When a bilayer of α-In2Se3-type In2S3 (fourfold side up) on α-In2Se3-type In2S3 (fourfold side down) midway between AbBcA BaCcB and AbBcA CbAaC stacking (under a vertical pressure of 1 GPa, sites lettered from the bottom, anions in capitals) is calculated with r2SCAN+rVV10 (remark: not checked against measurements; a layer's own planes slip at some shifts, so it may keep its form only by symmetry), the energy (enthalpy) relative to AbBcA BaCcB stacking is 32.50 meV per unit cell and the interlayer gap Δz between the interfacial atomic planes is 2.959 Å.